compound & space group & system & method & remark & result \\
\hline
monoclinic HfO2 & P21/c & F on O's site next to Sn on Hf's site, charge 0, spin 1/2, on the O site with 3 Hf at a mean 2.08 Å, about C1 symmetry, nucleus: O with 3 Hf at 2.09 to 2.20 Å, 2.55 Å from the atom with the most spin & HSE06 & this charge is never the stable one & isotropic hyperfine parameter a for ¹⁷O -55.1 MHz; ¹⁷O anisotropic HFCC A_aniso (A∥ = A_iso + 2A_aniso) -9.41 MHz; ¹⁷O quadrupolar coupling constant CQ 1.01 MHz; asymmetry parameter of the electric-field-gradient (EFG) tensor 0.30; atomic spin population (Voronoi partitioning) 0.072 electrons; local s-channel spin population (PAW-sphere projection) 0.006 electrons \\
aqueous Si-Si bond cleavage of SiHF-Si by OH⁻ plus N(CH3)4⁺, ten-atom silicon cage capped with H, edge site, as on the (100) face (cluster model) & - & 3 more waters included explicitly, 1 mol dm⁻³ etchant with its components already associated, proceeds associatively & ωB97M-V/SMD//B3LYP-D4 & this method missed its lab check; no saddle was found, so a constrained structure stands in for it & ΔG at 25 °C from the separated reactants to the first transition state (Si–O bond formation with hydrogen transfer) 23.9 kJ mol⁻¹; Gibbs energy change from the separated reactants to transition state 2 (Si–Si bond scission) at 25 °C -26.1 kJ mol⁻¹ \\